{"compound": "Rb₂Ba₂US₆", "space_group": "C2/m", "method": "r2SCAN+rVV10 shifted to the HSE06 gap", "index of refraction at 589 nm almost perpendicular to the ab-plane": 2.15, "index of refraction at 589 nm along a principal axis tilted 7° from a": 2.28, "index of refraction along b at a wavelength of 589 nm": 2.31}
{"compound": "Na₂CaPbCl₈", "space_group": "P2/m", "method": "r2SCAN+rVV10", "cell volume per atom [Å3/atom]": 26.7}